Computed values

| compound | symmetry | case | method | remark | result |
|---|---|---|---|---|---|
| single Ru adatom on Ru(0001), with a full layer of H in fcc hollows | - | - | r2SCAN+rVV10 | this method missed its lab check on barriers; the adatom is metastable, as it's lower once it enters or rearranges the surface; it has partly or wholly broken a bond of the surface; functionals disagree on its spin | adatom migration barrier for hopping in the most favourable direction 0.358 eV |
| gas-phase dissociative ionization e⁻ + butyrolactone → C4H5O2 (SMILES O=C1[CH]CCO1) + H⁺ + 2 e⁻ | - | parent molecule: γ-butyrolactone | B2GP-PLYP-D3(BJ)//ωB97X-D3(BJ) | this method's mean absolute error is over its lab check's limit | thermodynamic threshold energy at 0 K 17.53 eV |
| amorphous Al2O3 on monolayer WSe2 | - | model's 32 Se atoms bonded to three W in the monolayer WSe2 in a stack | PBEsol on HSE06+D3(BJ) geometries | atoms' shifts narrowly missed their lab check; one small model of the interface | mean initial-state Se 3d binding-energy shift (relative to the mean line inside the monolayer WSe2) 0.00 eV; lowest initial-state Se 3d binding-energy shift (relative to the mean line inside the monolayer WSe2) -0.06 eV; highest initial-state Se 3d binding-energy shift (relative to the mean line inside the monolayer WSe2) 0.15 eV |
| dicobalt hexacarbonyl tert-butylacetylene adsorbed on bare Rh(111) | - | coverage 1.01 per nm², intact | r2SCAN+rVV10 | this method missed its lab check; at best metastable, as a reacted form is lower in r2SCAN+rVV10 | adsorption energy E_ads (negative = exothermic) -5.02 eV |
| the gas-phase dissociation AlF3(NHMe2)⁺ (in loosely held pieces) → AlF2(NHMe2) + F⁺ | - | - | ωB97M-V//ωB97X-D3(BJ) | not checked against measurements | ΔE_diss(0 K) 14.99 eV |
| gaseous BOCl | - | name: chlorooxoboron | ωB97X-D3(BJ) | - | B–O interatomic distance 1.205 Å; B–Cl interatomic distance 1.687 Å; angle between the B–Cl and B–O bonds 180 ° |
| amorphous InGaZnO4 | - | In atom (bonded to 5 O; 3.66 Å from the defect) at an O vacancy (charge +2; the missing O was bonded to 1 In and 3 Zn; nearest metals Zn at 2.2 Å, In at 2.2 Å, Zn at 2.4 Å, Zn at 2.5 Å and Zn at 3.3 Å) | LAK on r2SCAN geometries | such values missed their lab check, which had only other elements; a learned potential made the glass; the sign means little, as η is near 1 | C_Q(¹¹⁵In) -195 MHz |
| dissociative electron capture by gaseous CuHF to give CuH⁻ and atomic fluorine | - | - | B2GP-PLYP-D3(BJ)//ωB97X-D3(BJ) | not checked against measurements | thermodynamic threshold energy at 0 K 2.47 eV |
| product-side complex on the gas-phase ligand-exchange pathway from MoOCl₄ + AlH₃ to MoH(O)Cl₃ + AlH₂Cl | - | singlet | ωB97X-D3(BJ) (ωB97X-V for some structures) | - | S − S(separated reactants) at 298 K and 1 bar -126.8 J/(mol K) |
| polar orthorhombic (Pca21) HfO2 with Al on 6.25% of the cation sites and compensating vacancies on 1.56% of the O sites | - | (111) film at 0% biaxial strain, one quasi-random Hf30Al2O63 cell, uniform polarization reversal with oxygen crossing the cation planes, through Pbcm | r2SCAN+rVV10 | this method missed its lab check; real films switch at far lower fields | intrinsic coercive field from max. dE/dP along the path, forward switching 19.1 MV/cm; intrinsic E_c from the steepest slope of the path (backward) 16.8 MV/cm |
| single gas-phase pair of neutral Al and Pt atoms | - | lowest electronic state found, spin-unrestricted | scalar-relativistic r2SCAN | - | net number of unpaired spins at a separation of 2 Å 1 |
| reaction NiCl₂(PH₃)(g) + e⁻ → NiCl₂⁻(g) + PH₃(g) | - | - | B2GP-PLYP-D3(BJ)//ωB97X-D3(BJ) | not checked against measurements | thermodynamic threshold energy at 0 K -2.58 eV |
| reaction LuH₂⁺(g) → LuH(g) + H⁺(g) | - | - | ωB97M-V//ωB97X-D3(BJ) | not checked against measurements | ΔE_diss(0 K) 9.27 eV |
| the gas-phase dissociative electron attachment e⁻ + TiCl(OH) → TiCl⁻ + OH | - | - | r2SCAN-D4//ωB97X-D3(BJ) | not checked against measurements | thermodynamic threshold energy at 0 K 4.29 eV |
| non-crystalline ZrO₂ | - | reaction Zr-O + H2O → Zr-OH + H-O of one molecule with one Zr-O bond, mean over 3 typical bonds | r2SCAN on r2SCAN+rVV10 geometries | barely checked against measurements; a learned potential made the glass; probably about 0.2 eV too low, to judge by coupled cluster on molecules; the search is unsure in glasses with a metal; at some sites the attacked bond doesn't fully break | E(TS) − E(free molecule) − E(empty glass) 1.84 eV |
| reaction GaH₃(NH₃)(g) + e⁻ → GaH₃⁻(g) + NH₃(g) | - | - | PBE0-D3(BJ)//ωB97X-D3(BJ) | not checked against measurements | thermodynamic threshold energy at 0 K 0.49 eV |
| elementary step CH₃N(C)CH₂CNCH₂* + O* → CH₃N(C)CH₂CNCH* + OH* on Ni(111) | - | - | rev-vdW-DF2 | this method missed its lab check | E_a relative to separately adsorbed reactants 1.42 eV |
| the gas-phase dissociative electron attachment e⁻ + n-C3F7OCH3 → CF3CF2CF2OCH2⁻ + H | - | parent molecule: heptafluoropropyl methyl ether | B2GP-PLYP-D3(BJ)//ωB97X-D3(BJ) | not checked against measurements | thermodynamic threshold energy at 0 K 3.20 eV |
| amorphous HfO₂ surface with an F coverage of 6.7 nm⁻² | - | ligand transfer F* + Ga(NMe2)3 → NMe2* + GaF(NMe2)2, which hands NMe2 to a top Hf atom (originally bonded to 5 F and 1 O), 1.19 nm² cell | rev-vdW-DF2//r2SCAN+rVV10 | not checked against measurements; one patch of a glass that a learned potential made; the product has a lower form; the surface is metastable, as it has a lower form | reaction energy at infinite separation of both reactants and products 0.35 eV; energy of the desorbed gaseous product relative to its adsorbed state 1.08 eV |
| Bi_Mo in free-standing monolayer 2H-MoS₂ | - | - | r2SCAN+rVV10 + spin-orbit coupling | such values missed their lab check | transition level ε(+1/0) measured from the VBM 0.02 eV; transition level ε(+1/0) measured down from the CBM 1.71 eV; vacuum-referenced (+1/0) charge transition level -6.10 eV; transition level ε(0/−1) measured from the VBM 0.90 eV; transition level ε(0/−1) measured down from the CBM 0.83 eV; vacuum-referenced (0/-1) charge transition level -5.23 eV |
| the reactant complex of the gas-phase ligand exchange MoO2I2 + BH3 → MoH(O)2I + BH2I | - | singlet | ωB97X-D3(BJ) | - | distance between the Mo and I atoms whose bond is broken in the reaction 2.63 Å; Mayer bond order of the reaction's scissile Mo–I bond 1.17; distance between the B and H atoms whose bond is broken in the reaction 1.41 Å; Mayer bond order of the reaction's scissile B–H bond 0.38; Mo–H distance (bond formed in the reaction) 1.79 Å; Mayer bond order (MBO) of the Mo–H bond created during the reaction 0.56 |
| acac adlayer on mixed Al/Co-terminated CoAl(110) | - | 1.6 nm² cell, acac: acetylacetonate | r2SCAN+rVV10//rev-vdW-DF2 | not checked against measurements; the surface itself rearranges; the energy of spin polarization is rev-vdW-DF2's; the slab's lower magnetic state isn't used | adlayer energy of formation normalized per adsorbate, 3.8 adsorbates per nm², reference gases CH₄, H₂O and H₂ 4.81 eV |
| reaction Ti(SH)₂(g) + e⁻ → Ti(SH)⁻(g) + SH(g) | - | - | CCSD(T)//ωB97X-D3(BJ) | not checked against measurements | thermodynamic threshold energy at 0 K 2.65 eV |
| ZnO | - | manganese atom occupying a zinc lattice site, charge +2, spin 3/2, about Cs symmetry, nucleus: Zn with 4 O at 1.93 to 2.13 Å, 3.32 Å from the atom with the most spin, mean of 2 alike | hybrid DFT (HSE06) | the isotropic part lacks core polarization | isotropic hyperfine coupling constant of ⁶⁷Zn 2.15 MHz; b(⁶⁷Zn) (hyperfine convention A∥ = a + 2b) 0.20 MHz |
| aqueous conversion of [CeF3(OH)]⁻ (tetrahedral, doublet) to [CeF3(OH)(H2O)2]⁻ (octahedral, doublet) | - | balanced by liquid water | PBE0-D3(BJ)/SMD//B3LYP-D4 with no outer waters | not checked against measurements | standard Gibbs free energy change at 25 °C 9.4 kJ mol⁻¹ |
| the gas-phase reaction W(OMe)5 → W(OMe)4 + OMe | - | - | PBE0-D3(BJ) | not checked against measurements | reaction enthalpy for bond cleavage at 298 K 301.6 kJ mol⁻¹; reaction entropy at 298 K and 1 bar 158 J/(mol K) |
| gas-phase dissociative electron attachment e⁻ + iPrNH2 → CH3CH(CH2)NH2 + H⁻ | - | parent molecule: isopropylamine | PBE0-D3(BJ)//ωB97X-D3(BJ) | not checked against measurements | thermodynamic threshold energy at 0 K 3.59 eV |
| single gas-phase pair of neutral S and Ar atoms | - | lowest electronic state found, relative to the separate atoms | scalar-relativistic MP2 | not checked against measurements | energy relative to the separated atoms at R = 0.7 Å 282.5 eV; energy relative to the separated atoms at R = 0.8 Å 192.4 eV; energy relative to the separated atoms at R = 0.9 Å 127.8 eV; energy relative to the separated atoms at R = 1 Å 82.07 eV; energy relative to the separated atoms at R = 1.1 Å 52.06 eV; energy relative to the separated atoms at R = 1.2 Å 32.96 eV |
| 4H-SiC(0001), with one OH on each top Si atom | - | etch step (*C)3Si(OH) + HF(g) + H2O(g) → (*C)2SiF(OH) + *CH + H2O(g) (HF breaking the Si-C back bond, with H2O as the proton's relay), 0.98 nm² cell | rev-vdW-DF2//r2SCAN+rVV10 | not checked against measurements; on the hexagonally stacked one of this polytype's two terraces | coadsorption energy E_coads of both reactant molecules (negative = bound) -0.97 eV; energy of reaction for infinitely separated reactants and products 1.71 eV; reaction energy E_rxn (separated reactants to separated products, best of the sites sampled) 1.48 eV; reaction energy ΔE_r (free reactants to adsorbed products, desorption excluded) 1.29 eV |
| amorphous 1:1:2 indium-gallium-zinc oxide | - | O atom (bonded to 1 In, 1 Ga and 1 Zn; 2.91 Å from the defect) at interstitial H (charge -1; as a hydroxyl; nearest metals Zn at 2.6 Å, Zn at 2.6 Å, Ga at 2.6 Å, Ga at 2.6 Å and In at 2.9 Å) | LAK on r2SCAN geometries | such values missed their lab check; a learned potential made the glass; metals trap two of the electrons, and in HSE06 such forms are almost never as stable as charge +1; includes a lasting rearrangement of the glass | C_Q(¹⁷O) 4.23 MHz |
| beta-Ga₂O₃ | C2/m | arsenic atom occupying an oxygen lattice site, on the O site with 3 Ga neighbours at a mean 1.91 Å, net spin 1 μB at charge +2 and 0 μB at charge +1, in a metastable form at charge +1 | hybrid DFT (HSE06) | one charge is never the lowest (negative U); the host also self-traps holes; such energies were too low in their lab check | vertical transition energy for radiative hole capture, initial charge state +1 1.12 eV; E_abs for hole photoemission to the valence band from q = +2 (vertical) 3.31 eV |
| pristine NiSi(010) in the Pnma setting with b as the smallest lattice parameter | - | Cl atom (bonded to Si, and to Ni of the surface; one of 2 alike) of intact adsorbed SiHCl3, coverage 0.89 per nm² | RPBE ΔSCF on r2SCAN+rVV10 geometries | not checked against measurements; the thin slab distorts; the surface is metastable, as it has a lower form; at best metastable, as a reacted form is lower | BE(Cl 2p3/2) + Φ(adsorbate-free surface) − BE(Cl 2p3/2, Cl bonded to Si in SiHCl₃ gas) -3.42 eV |